Computed values

tetragonal SrTiO3(001) surface with TiO2 termination, bare to begin with, plus 7.4 adsorbed HBr per nm², 1.21 nm² cell
functional: r2SCAN+rVV10
remark: a rebuilt layer, which a real surface needn't reach
average Br–Ti distance for added Br with 1 bonded Ti neighbours: 2.432 angstrom